DFT results

With transition-state theory on optB88-vdW//r2SCAN+rVV10 (no better than guessing on published processes), we obtain for the initial uptake of HfCl4 after the inhibitor butylphosphonic acid (100 Pa; a full layer wherever it stays) on uncovered Cu(111) compared with hydroxyl-covered monoclinic ZrO2(-111), bridging OH density 4.5 nm⁻² (at 10 Pa precursor) (remark: r2SCAN+rVV10 missed its lab check on sticking probabilities; first steps on ideal surfaces, not a film's selectivity; the limits are for a further step that takes 1 s or no time; this approach missed its lab check on selectivity; uptake on Cu(111) is rough; uptake on ZrO2 is rough) a log10 uptake-rate ratio, Cu(111) over ZrO2, at 150 °C (lower bound) of -17.3, a log10 uptake-rate ratio, Cu(111) over ZrO2, at 250 °C (lower bound) of -12.1, a log10 uptake-rate ratio, Cu(111) over ZrO2, at 350 °C (lower bound) of -12.2, an upper bound on log10 of the uptake-rate ratio, Cu(111) to ZrO2, at 150 °C of -5.9, an upper bound on log10 of the uptake-rate ratio, Cu(111) to ZrO2, at 250 °C of -4.9 and an upper bound on log10 of the uptake-rate ratio, Cu(111) to ZrO2, at 350 °C of -4.1.